Computed values

* monoclinic PbSnGa2Au5 (space group Cm): DFT-r2SCAN bulk modulus 83 GPa
* cubic Ga12Mg (space group Im-3): DFT-r2SCAN bulk modulus 49 GPa